According to PBEsol, an ordered alloy formed by replacing 1 out of every 2 Ge atoms with Sn in Ge in Fd-3m (electrically neutral F-43m cell of GeSn, tensile test along [111], fully relaxed apart from the imposed strain) has a σ_true (tension, ε = 15%) of 9.78 GPa, a σ_true (tension, ε = 17.5%) of 10.1 GPa, a σ_true (tension, ε = 20%) of 10.2 GPa, a σ_true (tension, ε = 22.5%) of 10.1 GPa and a σ_true (tension, ε = 25%) of 9.96 GPa.

According to transition-state theory on rev-vdW-DF2//r2SCAN+rVV10 (no better than guessing on published processes), the initial uptake of MoCl5 after the inhibitor butylphosphonic acid (100 Pa; a full layer wherever it stays) on clean Mo(110) vs. amorphous Ta2O5 with 4.7 OH/nm² (gas-phase precursor at a pressure of 10 Pa) (remark: this method missed its lab check on sticking probabilities; first steps on ideal surfaces, not a film's selectivity; one patch of a glass that a learned potential made; the slab has a lower form; this approach missed its lab check on selectivity; uptake on Ta2O5 may be too high) has a log10 of the Mo(110)/Ta2O5 uptake rate ratio at 250 °C of -18.9.